According to r2SCAN, triclinic La4TeSe2S5 (space group No. 1) has a ΔE_mix vs. P1 La4Se3S5 and P1 La4Te3S5 of 32.12 meV per atom.